Computed values

According to LDA (VWN), CaFe<sub>5</sub> (P6/mmm) has an average DOS within approximately ±0.2 eV of the Fermi level of 1.143 states/eV per atom, an electron spin polarization in an energy window around E<sub>F</sub> of -20.84 % and a maximum site-projected spin moment of 2.310 μ_B.
According to BEEF-vdW, InGa<sub>2</sub> (I4/mmm) (+3% biaxial strain parallel to (001), zero out-of-plane strain) has an average DOS within approximately ±0.2 eV of the Fermi level of 0.465 states/eV per atom and a ⟨v<sub>F</sub>⟩ of 11.77 10⁵ m/s.
According to DFT-PBEsol, Ce<sub>2</sub>O<sub>2</sub>Cl<sub>5</sub> (Cmmm) (ε<sub>biax</sub> = -1.5% in the (010) plane) (remark: doubtful) has an average DOS within approximately ±0.2 eV of the Fermi level of 0.629 states/eV per atom.
According to r2SCAN+SOC, LiZnGe (P6<sub>3</sub>/mmc) has an average DOS within approximately ±0.2 eV of the Fermi level of 0.211 states/eV per atom.
According to DFT (r2SCAN), CoNiAl<sub>5</sub> (R3m) has an average DOS within approximately ±0.2 eV of the Fermi level of 0.373 states/eV per atom, an electron spin polarization in an energy window around E<sub>F</sub> of -9.38 % and a maximum site-projected spin moment of 0.992 μ_B.
At the DFT-PBEsol level, Fe7Sn (I4/mmm) shows an average DOS within approximately ±0.2 eV of the Fermi level of 0.874 states/eV per atom, an electron spin polarization in an energy window around E<sub>F</sub> of -6.64 %, a Hill shear modulus of 78.50 GPa, a Young's modulus (Voigt–Reuss–Hill average) of 205.5 GPa, an elastic stiffness coefficient c<sub>11</sub> of 316.6 GPa and an elastic stiffness coefficient c<sub>12</sub> of 71.20 GPa.
According to DFT (r2SCAN), FeSi (Pm-3m) (remark: doubtful: the k-mesh, or the interpolation on it, may be too coarse) has an average DOS within approximately ±0.2 eV of the Fermi level of 0.284 states/eV per atom and a ⟨v<sub>F</sub>⟩ of 1.529 10⁵ m/s.
At the r2SCAN-L level, TaNi<sub>4</sub>Al<sub>5</sub> (P4/mmm) shows an average DOS within approximately ±0.2 eV of the Fermi level of 0.399 states/eV per atom.
According to optB88-vdW, CuGe<sub>2</sub>SSe<sub>2</sub> (Imm2) has an average DOS within approximately ±0.2 eV of the Fermi level of 0.359 states/eV per atom.
At the rSCAN level, EuGe2-type barium disilicide ([11-20] axis strained by +1.6%, remaining dimensions unchanged) shows an average DOS within approximately ±0.2 eV of the Fermi level of 0.287 states/eV per atom and a ⟨v<sub>F</sub>⟩ of 5.756 10⁵ m/s.
At the DFT-PBEsol level, TiNb3C2P2 (P3m1) shows an average DOS within approximately ±0.2 eV of the Fermi level of 0.271 states/eV per atom.
According to DFT (LDA), MgNiGa (I4mm) (constrained to the MgPdGa lattice) has an average DOS within approximately ±0.2 eV of the Fermi level of 0.423 states/eV per atom and a ⟨v<sub>F</sub>⟩ of 6.125 10⁵ m/s.
At the hybrid DFT (HSE06) level, Pd5Ag (C2/m) (+2% biaxial strain in the (001) plane) shows an average DOS within approximately ±0.2 eV of the Fermi level of 1.087 states/eV per atom.
At the hybrid DFT (HSE06) level, cubic Laves phase PuPt<sub>2</sub> shows an average DOS within approximately ±0.2 eV of the Fermi level of 0.712 states/eV per atom, an electron spin polarization in an energy window around E<sub>F</sub> of 52.45 % and a maximum site-projected spin moment of 5.057 μ_B.
At the DFT-PBEsol level, TaMoC2 (P-6m2) (+4.5% shear strain between [0001] and [11-20]) shows an average DOS within approximately ±0.2 eV of the Fermi level of 0.506 states/eV per atom, a ⟨v<sub>F</sub>⟩ of 3.744 10⁵ m/s, an E<sub>strain</sub> of 11.83 meV/atom and a σ<sub>shear</sub> of 7.708 GPa.
According to DFT-PBEsol, ScTaMoIr (F-43m) has an average DOS within approximately ±0.2 eV of the Fermi level of 0.952 states/eV per atom, a ⟨v<sub>F</sub>⟩ of 3.322 10⁵ m/s, a Hill shear modulus of 89.37 GPa, a Young's modulus (Voigt–Reuss–Hill average) of 235.4 GPa, an elastic stiffness coefficient c<sub>11</sub> of 357.2 GPa and an elastic stiffness coefficient c<sub>12</sub> of 143.7 GPa.
According to MVS, Ta<sub>2</sub>Fe<sub>3</sub>Co (R-3m) (uud state) has an average DOS within approximately ±0.2 eV of the Fermi level of 1.067 states/eV per atom, an electron spin polarization in an energy window around E<sub>F</sub> of 9.07 % and a maximum site-projected spin moment of 2.561 μ_B.
According to WC, HfFeAl<sub>5</sub> (P4/mmm) (pressure: 2.5 GPa) has an average DOS within approximately ±0.2 eV of the Fermi level of 0.381 states/eV per atom.
At the DFT (r2SCAN) level, LuNiZn<sub>4</sub> (F-43m) (constrained to the LuRuZn<sub>4</sub> lattice) shows an average DOS within approximately ±0.2 eV of the Fermi level of 0.587 states/eV per atom.
According to hybrid DFT (HSE06), Pt<sub>3</sub>In (I4/mmm) has an average DOS within approximately ±0.2 eV of the Fermi level of 0.557 states/eV per atom and a ⟨v<sub>F</sub>⟩ of 5.184 10⁵ m/s.
According to DFT-PBEsol, TiCo7 (P-6m2) (-1.5% biaxial strain in the (0001) plane) has an average DOS within approximately ±0.2 eV of the Fermi level of 1.131 states/eV per atom, an electron spin polarization in an energy window around E<sub>F</sub> of -48.55 %, a maximum site-projected spin moment of 1.373 μ_B, an E<sub>strain</sub> of 7.298 meV/atom and a mean in-plane stress (negative in compression) of -7.420 GPa.
At the DFT-PBEsol level, CuSiP<sub>2</sub> (I-42d) ([100] axis strained by -3.6%, remaining dimensions unchanged) shows an average DOS within approximately ±0.2 eV of the Fermi level of 0.489 states/eV per atom, an E<sub>strain</sub> of 7.414 meV/atom and a uniaxial stress (+ tensile, − compressive) of -3.783 GPa.
At the HSE06+D3(BJ) level, ordered SbGaS<sub>0.5</sub>Se<sub>2.5</sub> (P-3m1) (+1% strain applied along the [11-20] axis) shows an average DOS within approximately ±0.2 eV of the Fermi level of 0.098 states/eV per atom.
At the MS-PBEl level, BaAl2SnO6 (P4/mmm) shows an average DOS within approximately ±0.2 eV of the Fermi level of 0.180 states/eV per atom.